Calculated properties

At the vdW-DF-C09 level, β-Mg₂Si shows a calculated smallest direct gap of 1.924 eV. Experiment gives it a smallest direct gap of 2.17 eV. According to r2SCAN meta-GGA, As₂BaIrNi (I4̄m2) has a formation energy from the elements of -0.71 eV per atom. At the DFT (PBEsol) level, Fr2MoOI5 (I4mm) (-3% uniaxial strain along [110]) (remark: not the ground state; without LO-TO splitting) shows a maximum zone-center phonon frequency (no LO-TO splitting) of 961 1/cm. At the PBEsol+DMFT level, L12 Fe₃Ga (Pm3̄m) shows a largest screened d-shell local moment in the paramagnetic phase of 1.769 μ_B and a highest instantaneous on-site magnetic moment of the d electrons of 2.320 μ_B. According to DD-PBE0, BeCdSe₂ (Cm) (P = 1 GPa) has a calculated band gap Eg of 2.59 eV. According to mTASK, BAl4Sb3As2 (R3m) has a DOS within ~0.2 eV of EF of 0.031 states/eV per atom. According to optPBE-vdW, CuAu-ordered Al₀.₅Ga₀.₅N (P4̄m2) has a ΔE_mix vs. F4̄3m GaN and F4̄3m AlN of 1.488 meV per atom. According to r2SCAN meta-GGA, Ni₄PdPt (F4̄3m) (remark: without LO-TO splitting) has a maximum zone-center phonon frequency (no LO-TO splitting) of 378 1/cm.